Computed values

compound & functional & Eckart transmission coefficient at 100 °C for the highest-energy transition state of the singlet path & Eckart transmission coefficient at 200 °C for the highest-energy transition state of the singlet path & Eckart transmission coefficient at 300 °C for the highest-energy transition state of the singlet path & Eckart transmission coefficient at 400 °C for the highest-energy transition state of the singlet path \\
\hline
the gas-phase oxygen transfer IrCl(CO)2 + N2O → IrOCl(CO)2 + N2 & ωB97M-V//ωB97X-D3(BJ) & 1.4 & 1.2 & 1.1 & 1.1 \\